Simulation summary

| compound | system | functional | result |
|---|---|---|---|
| gaseous TeCl(NMe2) | - | PBE0-D3(BJ) | Te-Cl distance (centre to ligand) 2.381 Å; Te-N distance (centre to ligand) 1.965 Å; intrinsic atomic orbital charge on the central Te 0.59 e; Bader charge on the central Te 0.89 e |
| gaseous TeCl(NiPr2) | - | PBE0-D3(BJ) | Te-Cl distance (centre to ligand) 2.395 Å; Te-N distance (centre to ligand) 1.955 Å; intrinsic atomic orbital charge on the central Te 0.58 e; Bader charge on the central Te 0.89 e |
| gaseous TeCl(OiPr) | - | PBE0-D3(BJ) | Te-Cl distance (centre to ligand) 2.338 Å; Te-O distance (centre to ligand) 1.930 Å; intrinsic atomic orbital charge on the central Te 0.72 e; Bader charge on the central Te 1.01 e |
| gaseous TeCl(OEt)⁻ | doublet, anion of: chloro(ethoxo)tellurium | ωB97X-D3(BJ) | Te-Cl distance 2.679 Å; Te-O distance 2.067 Å; Cl-Te-O angle 175 degrees |
| gaseous TeCl(NHMe) | - | PBE0-D3(BJ) | Te-Cl distance (centre to ligand) 2.373 Å; Te-N distance (centre to ligand) 1.963 Å; intrinsic atomic orbital charge on the central Te 0.60 e; Bader charge on the central Te 0.90 e |
| gaseous TeCl(OtBu) | - | PBE0-D3(BJ) | Te-Cl distance (centre to ligand) 2.341 Å; Te-O distance (centre to ligand) 1.932 Å; intrinsic atomic orbital charge on the central Te 0.71 e; Bader charge on the central Te 1.01 e |
| gaseous TeCl(NCO) | name: chloro(isocyanato)tellurium | ωB97X-D3(BJ) | Te-Cl distance 2.314 Å; Te-N distance 1.993 Å; Cl-Te-N angle 98 degrees |
| gaseous TeCl2 | name: tellurium dichloride | ωB97X-D3(BJ) | Te-Cl distance (center to ligand) 2.308 Å; Cl-Te-Cl angle 98 degrees |
| gaseous TeCl(NMe2)⁻ | doublet, anion of: chloro(dimethylamido)tellurium | ωB97X-D3(BJ) | Te-Cl distance 2.792 Å; Te-N distance 2.068 Å; Cl-Te-N angle 167 degrees |
| gaseous TeCl(NHMe)⁺ | doublet, cation of: chloro(methylamido)tellurium | ωB97X-D3(BJ) | Te-Cl distance 2.250 Å; Te-N distance 1.934 Å; Cl-Te-N angle 97 degrees |